Task: estimate the DFT (r2SCAN) result for HfPt5Au2 (space group I4/mmm).
Answer: mean Bader charge (Hf) 2.02 e, mean Bader charge (Pt) -0.40 e and mean Bader charge (Au) -0.01 e

Task: estimate the DFT (r2SCAN) result for BeMgSe2 (space group Cm).
Answer: mean Bader charge (Mg) 1.64 e, mean Bader charge (Be) 1.64 e and mean Bader charge (Se) -1.64 e

Task: estimate the r2SCAN+rVV10 result for AgK2Sb (space group Cmcm).
Answer: mean Bader charge (K) 0.74 e, mean Bader charge (Ag) -0.35 e and mean Bader charge (Sb) -1.14 e

Q: What does r2SCAN+rVV10 give for C12H11CuIN3S2 (space group P-1)?
A: The mean Bader charge (Cu) is 0.55 e, the mean Bader charge (C) is 0.22 e, the mean Bader charge (N) is -1.32 e, the mean Bader charge (H) is 0.10 e, the mean Bader charge (S) is 0.11 e and the mean Bader charge (I) is -0.54 e.